First-principles data

rVV10 run on AuLiH2 [R-3m] finished: hole mass (harmonic mean over directions) = 0.113 m_e